formula & space group & system & theory & remark & ΔE$_{sub}$ [eV] \\
\hline
Cu$_2$CdSnSe$_2$Te$_2$ & Fmm2 & I replacing Te, 1 of 8 replaced & PBEsol & - & 0.08 \\
Pb$_3$Ga$_3$Ge$_2$SbO$_{14}$ & P321 & Sc replacing Pb, 1 of 6 replaced & PBEsol & - & -3.20 \\
kesterite-type Cu2ZnGeS4 & - & Ga atom occupying a Cu lattice site (Ga_Cu) (site 1 of 2), 1 of 8 replaced & optB88-vdW & doubtful & 0.71 \\
SrCa$_2$Pt$_9$ & R-3m & Na replacing Sr, 1 of 4 replaced & r2SCAN & doubtful & 2.12 \\
Sr2Ni9Ga & Cmmm & Al substituting for Ga, 1 in 4 & PBEsol & - & -0.03 \\
L12-ordered CoPt$_3$ & - & Ni replacing Co, 1 of 8 replaced & PBEsol & doubtful & -0.22 \\
tau-MnAl & P4/mmm & Sc replacing Al, 1 of 16 replaced & r²SCAN+rVV10 & doubtful: it includes the strain energy of another functional's geometry & 0.96 \\
Sr$_2$Pt$_4$AlSi$_3$ & C222 & Ba replacing Sr, 1 of 6 replaced & PBEsol & - & 0.53 \\
BaSrS$_2$O$_8$ & P-3m1 & Cl replacing O (1-fold site), 1 of 24 replaced & SevenNet-l3i5 (machine-learned potential) & - & 2.27 \\
CsRbBr$_2$F$_2$ & I4mm & K replacing Rb, 1 of 5 replaced & r2SCAN & - & 0.07 \\
BaCu2O4 & I41/a & S substituting for O, 1 in 16 & PBEsol & - & 1.85 \\
wurtzite ZnO & P6$_3$mc & Se replacing Zn, 1 of 18 replaced & PBEsol & - & 4.34 \\
4H-SnS$_2$ & P6$_3$mc & Be replacing Sn, 1 of 8 replaced & PET-OMAD-S (machine-learned potential) & doubtful: it includes the strain energy of another functional's geometry & 0.34 \\
ZrAuGe$_2$ & P4/nmm & Si replacing Ge (next to 4 Ge and 4 Zr), 1 of 16 replaced & TM & doubtful: it includes the strain energy of another functional's geometry & 0.05 \\
K3SeO4F & I4/mcm & H substituting for F, 1 in 4 & SevenNet-0 (machine-learned potential) & - & 4.92 \\
Y2Mn3FeSi4 & P-4m2 & Co substituting for Fe, 1 in 4 & PET-OMat-S (machine-learned potential) & - & -0.27 \\
AlB2-type TaB$_2$ & - & Te replacing B, 1 of 16 replaced & vdW-DF3-opt1 & doubtful: it includes the strain energy of another functional's geometry & 10.67 \\
Rb$_2$GeAs$_2$ & Ibam & Sb replacing As, 1 of 12 replaced & r2SCAN & - & 0.35 \\
Si$_5$C$_7$ & Pm & As replacing Si (site 5 of 5), 1 of 20 replaced & r²SCAN+D3(BJ) & - & 2.43 \\
Ti$_2$InN & P6$_3$/mmc & Na replacing In, 1 of 8 replaced & HSE06 & - & 1.67 \\
Sr5InGa5 & P-6m2 & Ca substituting for Sr (5-fold site), 1 in 15 & OFR2 & doubtful: it includes the strain energy of another functional's geometry & -0.14 \\
Pt$_2$AgB & P2$_1$/m & Zn replacing Ag, 1 of 8 replaced & r²SCAN+rVV10+SOC & doubtful: it includes the strain energy of another functional's geometry & -0.53 \\
Ti2WCuAl8 & Amm2 & Fe substituting for Al (next to 8 Al, 1 Cu, 2 Ti and 1 W), 1 in 24 & HSE06 & - & -0.05 \\
NbMo7 & P4/mmm & W substituting for Mo (site 1 of 4), 1 in 28 & GAM & doubtful: it includes the strain energy of another functional's geometry & -0.01 \\
HfTe$_3$ & P2$_1$/m & I replacing Te (site 1 of 3), 1 of 24 replaced & rev-vdW-DF2 & doubtful: it includes the strain energy of another functional's geometry & -0.27 \\
Cr5B6 & Cmmm & Mn substituting for Cr (site 2 of 3), 1 in 20 & PBEsol & - & 0.19 \\
NbCr$_4$Ga & F-43m & Si replacing Ga, 1 of 4 replaced & PBEsol & - & -0.32 \\
SnSi5C6 & C222 & P substituting for C (next to 4 Si), 1 in 12 & r2SCAN & doubtful & 2.06 \\
Nb$_4$VN$_5$ & P-6m2 & C replacing N (site 2 of 3), 1 of 20 replaced & r2SCAN & - & 1.91 \\
RbFeSe$_2$ & C2/c & P replacing Se, 1 of 16 replaced & PBEsol & - & 1.27 \\
AlN & R3m & As replacing N (site 2 of 5), 1 of 35 replaced & LDA & doubtful: it includes the strain energy of another functional's geometry & 6.11 \\
InSb & P3m1 & Sn replacing Sb, 1 of 18 replaced & r2SCAN & doubtful & 0.83 \\